At the HSE level, ordered GaSb<sub>0.75</sub>As<sub>0.25</sub> (210) in P-43m, #215 (terminated by Ga over SbAs, from the bulk band edges) shows a CBM depth below vacuum of 4.22 eV.

At the HSE level, ordered Ba<sub>0.5</sub>Sr<sub>0.5</sub>AgP (0001) in P-3m1, #164 (terminated by half a plane of Ba over AgP, from the bulk band edges) (remark: The ionisation energy lies outside the usual range, so it may be wrong) shows a CBM depth below vacuum of 0.51 eV.

At the r²SCAN level, ordered CuGa<sub>0.5</sub>Al<sub>0.5</sub>SeS (11-1) in C2, #5 (terminated by Cu over Se, from the bulk band edges) shows a CBM depth below vacuum of 3.73 eV.

According to HSE, the (001) surface of Sr2ZnO3 in Pnma (ending in Sr over O, from the bulk band edges) has a CBM depth below vacuum of 0.13 eV.

According to r²SCAN, Pr<sub>3</sub>AsS<sub>5</sub>Cl<sub>2</sub> (010) in Cc, #9 (terminated by half a plane of S over 2 Cl, As, 3 Pr, half a plane of S and 3 S, from the bulk band edges) (remark: 4f levels left out) has a CBM depth below vacuum of 3.33 eV.

At the HSE level, ordered Mg<sub>0.2</sub>Cd<sub>0.8</sub>Te (001) in I-4m2, #119 (terminated by half a plane of Cd over Te, Cd, Te, Cd, Te and Mg, from the bulk band edges) shows a CBM depth below vacuum of 3.75 eV.

According to HSE, terbium ferroborate (11-23) in R32, #155 (terminated by O (out of BO) over half a plane of B, Tb, O (out of 3 O), O, O, half a plane of Fe, BO, 2 O, half a plane of O and Fe, from the bulk band edges) (remark: 4f levels left out) has a CBM depth below vacuum of 4.11 eV.

At the HSE level, the (112) surface of NaLi3(NH2)4 in I-4 (ending in NaLiH over H, from the bulk band edges) shows a CBM depth below vacuum of 0.74 eV.

At the HSE level, pyrite-type zinc diselenide (210) (terminated by half a plane of Zn over Se, from the bulk band edges) shows a CBM depth below vacuum of 4.00 eV.

At the HSE level, the (100) surface of IrGa3 in P42/mnm (ending in half a plane of Ga over 2 Ga and Ir, from the bulk band edges) shows a CBM depth below vacuum of 4.19 eV.

At the r²SCAN level, CdGa<sub>4</sub>As<sub>4</sub>Se (01-120) in R3m, #160 (terminated by CdGa<sub>4</sub>As<sub>4</sub>Se over CdGa<sub>4</sub>As<sub>4</sub>Se, from the bulk band edges) shows a CBM depth below vacuum of 4.51 eV.

According to r²SCAN, Ba<sub>3</sub>SrIrO<sub>6</sub> (10-11) in R-3c, #167 (terminated by half a plane of Ba over O, from the bulk band edges) (remark: The ionisation energy lies outside the usual range, so it may be wrong) has a CBM depth below vacuum of 3.34 eV.